GaAs grown at 900 °C with anion share 0.65, incorporating 45% AlAs and 10^19 beryllium atoms per cm³ by HSE (33% exact exchange) defect energies in mass action -> log10 of the holes per cm³ 19.00, supersaturation -0.342 eV
wurtz-stannite Ag2CdGeS4 by r2SCAN meta-GGA -> density 4.78 g/cm³, energy above competing phases -10 meV/atom, cohesive energy 3.26 eV/atom; vs observed: density = 4.8334 g/cm³ (orthorhombic, Pmn2_1, X-ray density)
Na3BaLaO4 (P2_1/m), element: Na, temperature: 600, vacancies: 2 by PET-MAD, by classical dynamics (remark: an upper limit) -> log10 of Na's ionic conductivity (or its upper limit) at 600 K with 2% of its sites empty, in dynamics under a universal potential -0.65 S/cm
RbGaO2 (R-3m) by r2SCAN meta-GGA -> volume 13 Å³/atom